## Ga₁₂PbSn [P4/mmm, No. 123], pressure: 6 GPa
optB86b-vdW results
computed bandgap energy: 0.0 eV